First-principles data

## GaAlP2 (space group P3m1), in the GaAlAs2 lattice
PBE results
isotropic shear modulus μ (Hill approximation): 42.45 GPa
VRH Young's modulus: 95.55 GPa
C11: 103.6 GPa
C12: 16.69 GPa
C13: 7.08 GPa

## α-Al
PET-OMat-S (machine-learned potential) results
isotropic shear modulus μ (Hill approximation): 26.71 GPa
VRH Young's modulus: 71.72 GPa
C11: 104.4 GPa
C12: 61.81 GPa
C44: 31.09 GPa
observed: shear modulus = 26 GPa (typical value), Young's modulus = 70 GPa (bulk), C11 = 106.75 GPa (single crystal, 298 K), C12 = 61 GPa (fcc, single crystal, 298 K), C44 = 28 GPa (fcc, single crystal, 298 K)

## TiNbRh4 (space group F-43m)
MACE-MPA-0 (machine-learned potential) results
isotropic shear modulus μ (Hill approximation): 78.53 GPa
VRH Young's modulus: 209.8 GPa
C11: 284.6 GPa
C12: 177.0 GPa
C44: 101.2 GPa

## TiNbMoSi6 (space group P2)
PET-OMAD-S (machine-learned potential) results
isotropic shear modulus μ (Hill approximation): 118.7 GPa
VRH Young's modulus: 286.9 GPa

## BaCaMg4Bi4 (space group P2/m)
PET-OMat-S (machine-learned potential) results
isotropic shear modulus μ (Hill approximation): 19.62 GPa
VRH Young's modulus: 48.98 GPa
Poisson's ratio (Voigt–Reuss–Hill average): 0.248
aggregate compressional wave velocity V_P: 3.241 km s⁻¹
speed of sound (shear waves, polycrystal): 1.876 km s⁻¹
Debye temperature from elastic constants: 193.1 K

## cubic BaTiO3, Imma input cell, applied pressure 4 GPa
r2SCAN results
isotropic shear modulus μ (Hill approximation): 126.6 GPa
VRH Young's modulus: 313.2 GPa
C11: 346.8 GPa
C12: 124.4 GPa
C44: 138.0 GPa
relative enthalpy ΔH vs. the Pm-3m polymorph: -0.15 meV per atom
observed: BaTiO3 (cubic, Pm-3m) at ambient pressure: Young's modulus = 120 GPa (ceramic, above Tc), C11 = 214 GPa, C12 = 140 GPa, C44 = 119 GPa; BaTiO3 (tetragonal, P4mm) at ambient pressure: shear modulus = 67 GPa (polycrystal, 293 K, isotropic average from single-crystal data)

## zinc-blende SnGe
PBE results
isotropic shear modulus μ (Hill approximation): 28.91 GPa
VRH Young's modulus: 71.77 GPa
C11: 74.30 GPa
C12: 32.21 GPa
C44: 35.76 GPa

## Ag5NS4Cl2 (space group Amm2)
MACE-MPA-0 (machine-learned potential) results
isotropic shear modulus μ (Hill approximation): 9.64 GPa
VRH Young's modulus: 27.00 GPa
Poisson's ratio (Voigt–Reuss–Hill average): 0.401
aggregate compressional wave velocity V_P: 3.457 km s⁻¹
speed of sound (shear waves, polycrystal): 1.406 km s⁻¹
Debye temperature from elastic constants: 170.8 K